Formula & Case & Functional & Remark & Result \\
\hline
O-site vacancy in amorphous quaternary In–Ga–Zn–O, In:Ga:Zn = 2:1:1 & average over sites, Fermi energy at the conduction band bottom, with respect to ½O$_2$ & DD-PBE0 & a learned potential made the glass; not checked against measurements & energy of formation for charge state +2 3.70 eV \\
CH3COH adsorbed on Rh(111) & - & optB88-vdW//rev-vdW-DF2 & the same calculation in rev-vdW-DF2 missed its lab check & formation energy relative to CH$_4$(g), H$_2$O(g) and H$_2$(g) 1.46 eV \\